First-principles data

According to r2SCAN+rVV10, anatase TiO2:La,Sb (1 La and 1 Sb at Ti sites, 16-formula-unit cell) (minimum-energy configuration among those examined, symmetry P1, at zero applied stress) (remark: not checked against measurements; functionals give different space groups) has an effective coordination number of Sb of 6, a maximum displacement d_max of Sb from its ideal site of 0.06 angstrom, a ⟨La–X⟩ bond length of 2.308 angstrom, a d_min of La bonds of 2.233 angstrom, an effective coordination number of La of 5.8 and a maximum displacement d_max of La from its ideal site of 0.16 angstrom.